Calculated properties

Within PET-MAD-S 1.6 (machine-learned potential), tetragonal AgKSe (#129) is found to have a Voigt–Reuss–Hill shear modulus of 14.63 GPa, an isotropic Young's modulus in the Voigt–Reuss–Hill (VRH) scheme of 37.65 GPa, a C11 of 54.42 GPa, a C12 of 11.52 GPa, a C13 of 21.67 GPa and a C33 of 45.89 GPa.
The point defect Ta_Y in hcp Y (1/36 substitution) was studied in DFT-r2SCAN, where its N(E) within ~0.4 eV of EF equals 1.566 states/eV per atom.